Task: estimate the PBEsol result for the tetragonal RuPt₅Pd₄ (110) surface (space group #123) (5.8 Å slab).
Answer: work function 5.4 eV

Q: What does PET-MAD-S 1.6 (machine-learned potential) give for a neutral Ag-on-Sn antisite defect in rhombohedral Ag₄Sn₃Se₈ (space group #166) (supercell size: 30 atoms, reference: pure elements)?
A: The defect formation energy is 1.0 eV.

Q: What does HSE06 give for Pt-site Ag in cubic VPt₃ (space group #221) (site fraction 1/24)?
A: The density of states within about 0.4 eV of the Fermi level is 0.458 states/eV per atom, the spin polarisation near the Fermi level is 25.20 %, the net spin moment of the cell is 12.04 μB and the largest spin moment on one atom is 1.901 μB.

Q: What does MACE-MPA-0 (machine-learned potential) give for the tetragonal AuAsO₄ (100) surface (space group #82) (15.1 Å slab)?
A: The surface energy is 0.3 J/m2.